| Compound | Symmetry | System | Method | Mean screening shift of the Zr 3d5/2 core level [eV] |
|---|---|---|---|---|
| LaZrRh | P4/nmm | element: Zr | r2SCAN | 0.09 |